Calculated properties

According to PBE+rVV10L, a neutral vacant antimony site in ScGe₂SbTe₅ in #156 (36-site supercell, all Δμ = 0 relative to the elemental phases) (remark: doubtful: it includes the strain energy of another functional's geometry) has a defect formation enthalpy ΔHf of 1.45 eV.

According to PET-OMAD-S+D3(BJ) (machine-learned potential), a neutral sulfur antisite on the germanium site in SnGeS₃Se in #12 (24-site supercell, all Δμ = 0 relative to the elemental phases) has a defect formation enthalpy ΔHf of 1.47 eV.

According to MACE-MPA-0 (machine-learned potential), a neutral vacant oxygen site in scandium oxysulfide (Sc₂O₂S) in #194 (30-site supercell, all Δμ = 0 relative to the elemental phases) has a defect formation enthalpy ΔHf of 5.80 eV.

According to r2SCAN meta-GGA, a neutral vacant mercury site in LiHg₃ in #194 (in the mercury-rich limit, using a cell of 24 atoms) has a defect formation enthalpy ΔHf of 0.44 eV.